DFT results

At the r2SCAN level, an O atom (bonded to 1 In, 1 Ga and 1 Zn at 1.84 to 2.14 Å) in low-density a-InGaZnO4 (ρ = 4.75 g/cm³) (melt-quench model no. 1, without defects) (remark: such values missed their lab check; a learned potential made the glass) shows a ¹⁷O QCC (C_Q) of 4.14 MHz and a quadrupolar asymmetry parameter η_Q of 0.18.
At the LAK on r²SCAN geometries level, an O atom (bonded to 1 In, 1 Ga and 2 Zn; 3.24 Å from the defect) at interstitial H (charge +1; as a hydroxyl; nearest metals Zn at 2.3 Å, Ga at 2.4 Å, Ga at 2.7 Å, Zn at 2.8 Å and Zn at 3.2 Å) in a-In–Ga–Zn–O with cation ratio In:Ga:Zn = 1:1:4 (remark: such values missed their lab check; a learned potential made the glass; includes a lasting rearrangement of the glass) shows a ¹⁷O QCC (C_Q) of 2.14 MHz.
At the r2SCAN level, an O atom (of a hydroxyl; neighbours Zn at 2.09 Å (which has 4 O), In at 2.32 Å (5 O); H at 0.975 Å; 0.98 Å from the defect) at an O vacancy holding two H (charge +2; as one H on metal and a hydroxyl; the missing O was bonded to 3 In and 1 Zn; nearest metals Zn at 1.9 Å, In at 2.0 Å, In at 2.3 Å, In at 2.9 Å and Zn at 3.7 Å) in amorphous In-Ga-Zn oxide (In:Ga:Zn = 1:1:2) (remark: such values missed their lab check; a learned potential made the glass) shows a ¹⁷O QCC (C_Q) of -5.52 MHz and a quadrupolar asymmetry parameter η_Q of 0.89.
According to LAK on r²SCAN geometries, an O atom (bonded to 3 Zn at 1.87 to 1.93 Å) in a-In–Ga–Zn–O with cation ratio In:Ga:Zn = 5:1:6 (melt-quench model no. 3, without defects) (remark: such values missed their lab check; a learned potential made the glass) has a ¹⁷O QCC (C_Q) of -2.38 MHz.
At the r2SCAN level, an O atom (bonded to 1 In, 1 Ga and 1 Zn at 1.81 to 2.18 Å) in a-In–Ga–Zn–O with cation ratio In:Ga:Zn = 4:2:3 (melt-quench model no. 2, without defects) (remark: such values missed their lab check; a learned potential made the glass) shows a ¹⁷O QCC (C_Q) of 4.00 MHz and a quadrupolar asymmetry parameter η_Q of 0.46.
At the r2SCAN level, an O atom (bonded to 2 In, 1 Ga and 1 Zn; 3.04 Å from the defect) at interstitial H (charge -1; as a hydroxyl; nearest metals In at 2.7 Å, In at 2.8 Å, In at 2.9 Å, Ga at 2.9 Å and Ga at 2.9 Å) in a-In–Ga–Zn–O with cation ratio In:Ga:Zn = 2:1:1 (remark: such values missed their lab check; a learned potential made the glass; metals trap two of the electrons, and in HSE06 such forms are almost never as stable as charge +1; includes a lasting rearrangement of the glass) shows a ¹⁷O QCC (C_Q) of -3.20 MHz and a quadrupolar asymmetry parameter η_Q of 0.52.
At the r2SCAN level, an O atom (bonded to 3 Ga; 2.80 Å from the defect) at an O vacancy (charge +2; the missing O was bonded to 3 Ga; nearest metals Ga at 1.9 Å, Ga at 1.9 Å, Ga at 2.4 Å, Zn at 2.7 Å and Zn at 3.1 Å) in a-In–Ga–Zn–O with cation ratio In:Ga:Zn = 1:3:2 (remark: such values missed their lab check; a learned potential made the glass) shows a ¹⁷O QCC (C_Q) of 4.31 MHz and a quadrupolar asymmetry parameter η_Q of 0.80.
According to r2SCAN, an O atom (bonded to 2 Ga and 1 Zn; 3.03 Å from the defect) at interstitial H (charge +1; as a hydroxyl; nearest metals Ga at 2.3 Å, Zn at 2.6 Å, Ga at 2.9 Å, In at 3.1 Å and Ga at 3.2 Å) in a-In–Ga–Zn–O with cation ratio In:Ga:Zn = 2:2:1 (remark: such values missed their lab check; a learned potential made the glass; includes a lasting rearrangement of the glass) has a ¹⁷O QCC (C_Q) of 5.38 MHz and a quadrupolar asymmetry parameter η_Q of 0.20.
At the r2SCAN level, an O atom (bonded to 3 In; 3.95 Å from the defect) at an O vacancy holding two H (charge 0; as two H on metals; the missing O was bonded to 4 In; nearest metals In at 1.9 Å, In at 2.2 Å, In at 2.4 Å, In at 2.4 Å and Ga at 3.4 Å) in amorphous In-Ga-Zn oxide (In:Ga:Zn = 3:1:2) (remark: such values missed their lab check; a learned potential made the glass) shows a ¹⁷O QCC (C_Q) of 5.32 MHz and a quadrupolar asymmetry parameter η_Q of 0.51.
At the r2SCAN level, an O atom (bonded to 2 Ga and 1 Zn; 2.61 Å from the defect) at interstitial H (charge -1; as a hydroxyl; nearest metals Zn at 2.3 Å, Ga at 2.4 Å, Zn at 2.9 Å, In at 2.9 Å and Ga at 3.0 Å) in amorphous In-Ga-Zn oxide (In:Ga:Zn = 1:2:1) (remark: such values missed their lab check; a learned potential made the glass; metals trap two of the electrons, and in HSE06 such forms are almost never as stable as charge +1; includes a lasting rearrangement of the glass) shows a ¹⁷O QCC (C_Q) of 5.15 MHz and a quadrupolar asymmetry parameter η_Q of 0.36.
At the LAK on r²SCAN geometries level, an O atom (bonded to 2 In, 1 Ga and 1 Zn; 2.62 Å from the defect) at interstitial H (charge -1; as H on metal; nearest metals Zn at 1.7 Å, In at 1.9 Å, Zn at 2.3 Å, In at 2.7 Å and In at 3.3 Å) in amorphous In-Ga-Zn oxide (In:Ga:Zn = 3:1:1) (remark: such values missed their lab check; a learned potential made the glass; usually not the lowest form at this charge; includes a lasting rearrangement of the glass) shows a ¹⁷O QCC (C_Q) of -3.15 MHz.
At the LAK on r²SCAN geometries level, an O atom (bonded to 3 In at 2.08 to 2.22 Å) in In2O3 in the amorphous phase (melt-quench model no. 4, without defects) (remark: such values missed their lab check; a learned potential made the glass) shows a ¹⁷O QCC (C_Q) of 3.92 MHz.